crystal & space group & case & functional & density of states within about 0.4 eV of the Fermi energy [states/eV per atom] \\
\hline
Ti2P & Pnma & on the lattice of V2P & rev-vdW-DF2 & 0.694 \\